Simulation summary

formula & case & functional & E_ZPE [eV] \\
\hline
gaseous InH(OH)⁺ & singlet, cation of: hydrido(hydroxo)indium & ωB97X-D3(BJ) & 0.521 \\